First-principles data

Within HSE12s, the (100) MnCrSb₂O₈ surface in Cmmm, #65 (9.6 Å film) (remark: not the ground state) is found to have a theoretical energy band gap of 0.0 eV.
A 2D sheet of SnGeO₃ in P2₁/c, #14 (1 layer) was studied in HSE06, where its theoretical energy band gap equals 3.4 eV.